## trigonal HfTi5C4 in P3m1, #156, at 12 GPa
PET-OMat-S (machine-learned potential) results
atomic volume: 12.0 Å³/atom

## tetragonal Ba2Mg4Ni2ZnCd in P4mm, #99
r2SCAN meta-GGA results
atomic volume: 24.5 Å³/atom